[transition-state theory on optB88-vdW//r2SCAN+rVV10] amorphous Al2O3 surface bearing 7.2 OH groups per nm², reaction [C4H9O3P]H* + Mo(NtBu)2(NMe2)2 → [C4H9O3P]Mo(NtBu)2(NMe2)* + HNMe2 (Mo(NtBu)2(NMe2)2 = bis(tert-butylimido)bis(dimethylamido)molybdenum) at a full inhibitor layer of butylphosphonic acid (bound by BuPO3H2 + OH* → PC4H10O3* + H2O; 5.4 per nm²), 1.11 nm² slab cell, gas phase at 10 Pa (remark: not checked against measurements; a chelated product may be lower; one patch of a glass that a learned potential made; the reference layer relaxed to a lower form; the slab has a lower form; with estimated vibrations): log10 of the reverse rate constant in s⁻¹ (250 °C) = 9.4, Arrhenius activation energy of desorption of the gaseous product (250 °C) = 0.31 eV, log10 of the rate constant of desorption of the gaseous product in s⁻¹ (250 °C) = 10.6
[transition-state theory on rev-vdW-DF2//r2SCAN+rVV10] clean ruthenium (0001) surface, reaction Ru(chd)(CO)3 → Ru(chd)(CO)3* (between the inhibitors; Ru(chd)(CO)3 = tricarbonyl(1,3-cyclohexadiene)ruthenium) at a full inhibitor layer of 3-hexyne (bound by hexyne → C6H9* + ½ H2; 3.2 per nm²), less one molecule per cell,, 1.57 nm² slab cell, gas phase at 10 Pa (remark: not checked against measurements; from a constrained structure, not a true saddle; other bonds change too; the inhibitors move aside, over an unknown barrier; the top may be a constrained point on the way into the layer; with estimated vibrations): log10 of the reverse rate constant in s⁻¹ (250 °C) = -10.2
[transition-state theory on optB88-vdW//r2SCAN+rVV10] amorphous HfO2 surface bearing 6.7 OH groups per nm², reaction Hf(NMe2)4 → HfC8H24N4(H)* (in which the surface's O-H bond parts, with what it took from the surface in brackets; Hf(NMe2)4 = tetrakis(dimethylamido)hafnium) at a full inhibitor layer of ethanethiol (bound by EtSH + OH* → C2H5S* + H2O; 3.3 per nm²), 1.19 nm² slab cell, gas phase at 10 Pa (remark: not checked against measurements; an unconfirmed saddle; one patch of a glass that a learned potential made; with estimated vibrations): log10 of the reverse rate constant in s⁻¹ (250 °C) = 8.9, log10 of the forward rate per site in s⁻¹, ignoring the reverse reaction (250 °C) = 2.0
[transition-state theory on optB88-vdW//r2SCAN+rVV10] clean copper (111) surface, reaction HfCp(NMe2)3 → C11H22HfN3* + H* (by C-H scission; HfCp(NMe2)3 = (cyclopentadienyl)tris(dimethylamido)hafnium) at a full inhibitor layer of acetic acid (bound by AcOH → C2H3O2* + ½ H2; 6.7 per nm²), 1.48 nm² slab cell, gas phase at 10 Pa (remark: not checked against measurements; a product has no bond to the surface, and might desorb; the inhibitors move aside, over an unknown barrier; with estimated vibrations): log10 of the reverse rate constant in s⁻¹ (250 °C) = 3.5